Task: estimate the LDA result for CuAu-ordered GaAlN₂ (+2.4% (001) biaxial strain).
Answer: electron band mass 0.28 mₑ